First-principles data

Compound  Symmetry  Case  Method  Remark  Result
a-InGaZnO$_{4}$ at a low density of 4.75 g/cm³  -  Ga atom (bonded to 4 O; 3.99 Å from the defect) at interstitial H (charge +1; as a hydroxyl; nearest metals Ga at 2.2 Å, Zn at 2.3 Å, Zn at 2.4 Å, In at 3.1 Å and Ga at 3.1 Å)  r2SCAN  not checked against measurements; a learned potential made the glass; includes a lasting rearrangement of the glass; without the cell's charged background, about 0.2 eV higher per unit of positive charge; with the core hole its sign may differ  initial-state chemical shift of the Ga 1s binding energy from its mean in the defect-free film -0.03 eV; initial-state gallium 1s core-electron binding energy minus that of the same atom without the defect 0.14 eV
gas-phase reaction SeH(OEt) → SeH(OH) + C2H4  -  -  transition-state theory on CCSD(T)//PBE0-D3(BJ)  not checked against measurements  log10 k$_{uni}$ (s⁻¹) in the high-pressure limit at 200 °C -14.0; log10 k$_{uni}$ (s⁻¹) in the high-pressure limit at 300 °C -9.2; log10 k$_{uni}$ (s⁻¹) in the high-pressure limit at 400 °C -5.7
Si$_{0.5}$Ge$_{0.5}$(100)(2×1) at 1 ML H coverage (one H on each dimer atom)  -  reaction SiH4 → SiH3* + H* (opening one of the surface's Si-Ge bonds), surface cell area 1.22 nm²  r²SCAN+rVV10  one random arrangement of the alloy  bond distance of the new Si-Ge bond in the final state 2.38 Å; bond distance of the new H-Si bond in the final state 1.49 Å
reaction Ir(C2H4)2(Cp)* → Ir(C2H4)(Cp)* + C2H4* on Ir(211)  -  -  harmonic transition-state theory on rev-vdW-DF2  this method missed its lab check on barriers; it probably has a faster way to split  log10(k$_{1}$/s⁻¹), forward step, T = 200 °C 8.9; log10(k$_{1}$/s⁻¹), forward step, T = 300 °C 9.8; log10(k$_{1}$/s⁻¹), forward step, T = 400 °C 10.5; log10 k$_{b}$ (s⁻¹ per site, unit coverages) at 300 °C -6.7; log₁₀ of the surface reaction probability per collision from the gas phase at 300 °C 0.0
α-cristobalite SiO2(101) with 4.9 single silanols per nm²  -  C atom (in C3H10N, which has no bond to the surface; bonded to 3 H and N) of reacted HNEtMe (turned into C3H10N (with H from the slab, with no bond to the surface)), coverage 0.61 per nm²  PBEsol ΔSCF on r²SCAN+rVV10 geometries  its lab check passed, but had no case like this; other products may be lower  binding energy E$_{b}$ of the carbon 1s level with respect to the vacuum level of the surface without adsorbates (calibrated to one measured line) 292.38 eV
NH$_{3}$ on OH/H-terminated GaAs(110), one OH per top Ga and one H per top As  -  molecularly adsorbed at 0.74 per nm²  r²SCAN+rVV10  not checked against measurements; the surface is metastable, as it has a lower form; at best metastable, as a reacted form is lower in r2SCAN+rVV10; a bond of the surface opens  adsorption energy (negative if bound) -0.71 eV
bixbyite In2O3  Ia-3  Bi on In's site, in its lowest form at each charge  r2SCAN  not checked against measurements  defect relaxation volume for q = 0 9.5 Å3; min. slope of formation energy vs. (001) biaxial tensile strain across orientational variants of the defect, charge 0 -105 meV/%; maximum dE_f/dε over defect orientations for biaxial tensile strain in the (001) plane, charge state 0 -96 meV/%; minimum ∂E$_{form}$/∂ε over orientations, uniaxial tension along [110] with lateral relaxation, charge state 0 -55 meV/%; strain sensitivity of the defect formation energy under [110] uniaxial tensile stress, signed maximum over orientations (q = 0) -11 meV/%
($\bar{1}$11) surface of β-ZrF$_{4}$  -  reaction Zr* + 4 F* + 2 C2H6(g) → Zr vacancy + ZrF2(C2H5)2(g) + 2 HF(g) at a top Zr atom (originally bonded to 6 F), 1.80 nm² supercell  HSE06-D3(BJ)//r²SCAN+rVV10  r2SCAN+rVV10 missed its lab check on which materials etch  ΔE$_{rxn}$ per atom removed (overall reaction) 7.21 eV
Ruddlesden-Popper Sr$_{2}$TiO$_{4}$ with 1 Sr replaced by Ca per 4 formula units  -  stress-free, space group Cm, the ideal Ruddlesden-Popper cell's axes a ≤ b  PBEsol  not checked against measurements; includes local shifts around the defects  mean polar displacement Δ_Ti along a 0.000 Å; mean Ti polar displacement along the b axis 0.028 Å; mean polar displacement Δ_Ti along c 0.005 Å
acetylacetone (enol) adsorbed on a free monolayer of MoS2  -  molecularly adsorbed at 0.72 per nm²  ωB97M-V//r²SCAN+rVV10  not checked against measurements  adsorption energy (negative if bound) -0.66 eV
dissociative electron attachment to gas-phase As(CF$_{3}$) giving CF$_{3}$⁻ and As  -  -  B2GP-PLYP-D3(BJ)//ωB97X-D3(BJ)  not checked against measurements  thermodynamic threshold energy at 0 K 0.60 eV
N at the Ir(111)‖3C-SiC(111) coincidence interface, SiC being Si-terminated  -  one solute per 0.77 nm² of interface, lattice-matched at 4:3 surface cells with a 30° twist, mismatch strain of 1.9% and 1.9% taken up by SiC  RPBE  not checked against measurements; an idealized interface, with no sites tried inside the SiC  E$_{seg}$ at the most stable segregation site, relative to an interstitial site in bulk Ir (negative if bound) -1.67 eV
wurtzite CoO(0001) with 5.7 bridging OH per nm² (a model of cobalt's native oxide)  -  reaction [C4H9S]* + Ru(EtCp)2 → EtCp* + [C4H9S]Ru(EtCp) (Ru(EtCp)2 = bis(ethylcyclopentadienyl)ruthenium) at a full inhibitor layer of butanethiol (bound by BuSH + OH* → C4H9S* + H2O; 5.7 per nm²), less one molecule per cell,, 1.40 nm² cell  r²SCAN+rVV10  not checked against measurements; from a constrained structure, not a true saddle  ΔE‡ relative to the separated reactants 5.92 eV; transition-state energy relative to the adsorbed state 6.53 eV
Ti$_{5}$Si$_{3}$  P6$_{3}$/mcm  cobalt-on-titanium substitution, most stable of the symmetry-inequivalent sites  RPBE on r²SCAN geometries  -  Co magnetic moment 0.53 Bohr magnetons
vacancy-compensated Pbcn-HfO$_{2}$ containing 3.12 at.% Al and 3.12 at.% Gd on a cation basis with 1.56% of its O sites empty  -  fully relaxed, single Hf$_{30}$AlGdO$_{63}$ SQS  r²SCAN+rVV10  -  effective coordination of Al atoms 4.9; mean bond length at Al sites 1.871 Å; effective coordination of Hf atoms 5.8; mean bond length at Hf sites 2.079 Å; effective coordination of Gd atoms 6.1; mean bond length at Gd sites 2.284 Å
Mg and Ti co-doped wurtzite AlN (12.5% and 12.5% of cation sites, respectively)  -  σ = 0, Al$_{36}$Mg$_{6}$Ti$_{6}$N$_{48}$ SQS (one configuration), lowest path found for P reversal of 48 f.u., no constraint on the path  r²SCAN+rVV10  not checked against measurements  energy barrier to polarisation reversal, ΔE$_{b}$ 70.4 meV per formula unit
dissociation of adsorbed CH$_{3}$CH$_{2}$CHCH$_{2}$ into adsorbed CH$_{3}$CHCHCH$_{2}$ and H on Mo(110)  -  -  RPBE//rev-vdW-DF2  not checked against measurements  reaction energy for separately adsorbed reactants and products -0.37 eV
bare TiN(100) surface  -  reaction HBpin → C6H12BO2* + H* (by C-H scission, with the H going to the surface's N; HBpin = pinacolborane), surface cell area 1.16 nm²  optB88-vdW//r²SCAN+rVV10  not checked against measurements  reaction energy with the products still adsorbed, referenced to the separated reactants -0.24 eV
zinc-blende GaP  F-43m  Sb on Ga's site, charge +2  HSE06  -  radial distance R of the 4 nearest P atoms from Sb 2.48 Å; stretching force constant between antimony and each of its 4 nearest phosphorus atoms 7.9 eV/Å²
Ge  -  substitutional zinc, charge state -2, free-carrier scattering neglected  HSE06 (partly with r²SCAN force constants) + T-matrix and Boltzmann transport  the same calculation in r2SCAN missed its lab check on dopants that give free carriers  critical defect concentration for a 10% drop in κ$_{L}$ at 300 K 2.4e+19 per cm³; critical defect concentration for a 50% drop in κ$_{L}$ at 300 K 4.9e+20 per cm³
complexation reaction [Ru(H$_{2}$O)$_{6}$]³⁺ + C$_{2}$H$_{7}$NO = [Ru(C$_{2}$H$_{7}$NO)(H$_{2}$O)$_{4}$]³⁺ + 2 H$_{2}$O in water  -  ligand, in any protonation state: ethanolamine  r²SCAN-D4/SMD//B3LYP-D4 with no outer waters  the same calculation in ωB97M-V/SMD missed its lab check; the method's mean absolute error on like measurements is 8.8 log units  log stability constant (log₁₀ K) at 25 °C 16.2
gaseous TiCpMe3  -  name: (cyclopentadienyl)trimethyltitanium  ωB97X-D3(BJ)  -  charge on the Ti atom from Hirshfeld population analysis (HPA) 0.44 e; q$_{Hirshfeld}$(Cp) 0.04 e; Hirshfeld charge per methyl ligand -0.16 e
Co-site Zn at the Σ11 symmetric tilt grain boundary with (113) boundary plane and [1$\bar{1}$0] tilt axis in fluorite CoSi$_{2}$  -  replacing the most tightly squeezed cobalt atom, one solute atom for every 0.94 nm²  r2SCAN  not checked against measurements  segregation energy relative to a substitutional site in bulk CoSi$_{2}$ (negative = favorable segregation) 0.86 eV
Cl loss from Ta(NH$_{3}$)Cl$_{4}$* to give Ta(NH$_{3}$)Cl$_{3}$* and Cl* on the N-terminated (10$\bar{1}$1) facet of epsilon-TaN  -  -  RPBE//rev-vdW-DF2  the saddle is mainly another motion than the bond's breaking  E$_{a}$ from the adsorbed reactant 0.23 eV